First-principles data

1. amorphous Al2O3 film with Mo(110) top and bottom electrodes and 6.2 × 10¹⁴ cm⁻² of extra oxygen, added Si atom (bonded to 8 Mo at 2.50 to 2.96 Å; 0.3 Å into the electrode from the electrode's outer plane) at Si on Mo's site (0.3 Å into the electrode from the electrode's outer plane) in a stack: PBEsol ΔSCF on r2SCAN geometries (remark: atoms' shifts narrowly missed their lab check; one small model of the interface; the stack has a lower, rebuilt form) Si 2p core-electron binding energy (CEBE) from the Fermi level, with one-line calibration to experiment 99.37 eV